Simulation summary

[optB86b-vdW] a parallel bilayer of GaS midway between AbbA BccB and AbbA CaaC stacking, under a vertical pressure of 4 GPa, sites lettered from the bottom, anions in capitals (remark: not checked against measurements): energy/enthalpy difference from AbbA BccB stacking = 43.36 meV per unit cell, interlayer distance between facing atomic planes = 2.805 angstrom